DFT results

Within r2SCAN+rVV10, NiCp2 adsorbed on bare C54-TiSi2(001) (coverage 0.64 per nm², intact) (remark: partly dissociated, with a bond stretched by over 18%; the thin slab distorts; the surface is metastable, as it has a lower form; a bond of the surface opens) is found to have a shortest Ni(adsorbate)-Ti(surface) bond length of 2.56 angstrom, a shortest C(adsorbate)-Ti(surface) bond length of 2.39 angstrom, a shortest Ni(adsorbate)-Si(surface) bond length of 2.21 angstrom, a shortest H(adsorbate)-Ti(surface) bond length of 2.09 angstrom, a maximum adsorption-induced Ni–C bond length change of 2.063 angstrom and a largest change in C-C bond length on adsorption of 0.034 angstrom.